First-principles data

Mo2V2STe7 [P3m1], In substituting for V (6-fold site), 1 in 6 by rVV10 → energy of substitution 2.04 eV
CdMgRb₂F₆ [Fm3̄m], (110)-oriented surface, thickness t = 6.0 Å by BLYP+D3(BJ) → electron affinity (EA) 3.09 eV
Li2AgInCl6 [R3], Pb substituting for In, 1 in 4 by DFT-HSE06 → calculated widest DOS gap near the Fermi level E_F 2.976 eV, calculated occupied-unoccupied gap 0.754 eV, total magnetic moment per cell 1 Bohr magnetons, maximum local spin moment 0.201 Bohr magnetons
VTi₂Si₂ [P4/mbm] by DFT-r2SCAN → density of states within about 0.4 eV of the Fermi energy 0.567 states/eV per atom
Al₆NiRh₃Co₂ [Immm] by DFT-r2SCAN (remark: doubtful: it includes the strain energy of another functional's geometry) → E_f -0.85 eV per atom
SnGeO₄ [I4₁md], (110)-oriented surface, thickness t = 9.2 Å by rigid-ion Morse (force field) → E_surf 1.96 J m⁻²
Mo₆W₅V [Immm], neutral molybdenum vacancy (next to 1 V and 7 W), 24-atom supercell by DFT-r2SCAN → mean radial displacement of the defect's first coordination shell (positive outward) -0.030 Å, maximum host-atom displacement 0.036 Å
Al₄GaPt [I4₁/amd], (110)-oriented surface, thickness t = 8.4 Å by TASK (remark: doubtful) → density of states within about 0.2 eV of the Fermi energy 0.342 states/eV per atom
A15 Cr₃Ge, cadmium replacing germanium, on 1 of 8 sublattice sites by r²SCAN+SOC → density of states within about 0.4 eV of the Fermi energy 0.725 states/eV per atom
Re₂W₂SSe₇ [P1], neutral selenium vacancy (site 6 of 7), pure-element reservoirs, 24-atom supercell by rVV10 → defect formation energy 2.07 eV
Zn₂RbCsP₂ [P3̄m1] by PET-OMAD-S (machine-learned potential) → softest optical mode frequency at q = 0 (negative if unstable) 49.82 cm-1
Zr₃S₂Se₄, neutral selenium vacancy (site 2 of 2) in a sheet, 27-atom supercell by HISS → calculated widest DOS gap near the Fermi level E_F 1.873 eV
gray Se, substitutional magnesium, with 3.7% magnesium by LC-ωPBE → calculated widest DOS gap near the Fermi level E_F 5.860 eV, calculated occupied-unoccupied gap 5.860 eV; vs experimental value: undoped Se (gray, helical chains, P3121): band gap = 1.84 eV
orthorhombic Al₆Mn, arsenic replacing manganese, on 1 of 4 sublattice sites by optB88-vdW → density of states within about 0.4 eV of the Fermi energy 0.407 states/eV per atom
Y₄AsSe₃ [Cmmm], neutral selenium self-interstitial, 32-atom supercell by DFT-HSE06 → density of states within about 0.4 eV of the Fermi energy 0.313 states/eV per atom
Na₂CS₃ [C2/c], neutral antisite sulfur on the carbon sublattice, pure-element reservoirs, 36-atom supercell by DFT (LDA) (remark: doubtful: it includes the strain energy of another functional's geometry) → defect formation energy -0.67 eV
W₃Ta₅ [R32] by PET-OMAD-S (machine-learned potential) → transverse acoustic velocity v_T in polycrystalline form 2.216 km s⁻¹, Debye temperature from elastic constants 286.6 K
pyrite-type PdN₂ [Pa3̄], arsenic replacing palladium, with 6.25% arsenic by DFT-r2SCAN (remark: doubtful) → mean distance between the dopant and its 6 nearest neighbours 2.216 Å
InCuAg₄ [P4/mmm], palladium replacing silver (13-fold site), on 1 of 16 sublattice sites by HSE03 → density of states within about 0.4 eV of the Fermi energy 0.267 states/eV per atom
In8PAs3Sb4 [Cm], Te substituting for Sb (site 2 of 4), 1 in 12 by DFT-r2SCAN → lattice constant a 7.757 Å, b-axis length 4.476 Å, lattice parameter c 29.23 Å, mean distance between the dopant and its 4 nearest neighbours 2.921 Å, ΔV_atom/V_atom 0.518 %
Nb2W4Mo3 [P-3m1], (10-10) surface, 7.8 Å film by DFT-HSE06 → density of states within about 0.2 eV of the Fermi energy 0.512 states/eV per atom
MgIrO4 [Pnc2], S substituting for O (next to 2 Ir and 1 Mg), 1 in 16 by DFT-HSE06 (remark: doubtful: the cells may be in different spin or electronic states, so their differences needn't come from the stated change) → density of states within about 0.4 eV of the Fermi energy 0.296 states/eV per atom
Ti2FeIr [P4/mmm], (110) surface, 6.3 Å film by DFT-r2SCAN (remark: doubtful) → E_surf 2.35 J m⁻²
InPdF₆ [C2/m] by optB88-vdW (remark: doubtful: a missing or small moment may come from starting with too little spin, or none) → density of states within about 0.4 eV of the Fermi energy 0.418 states/eV per atom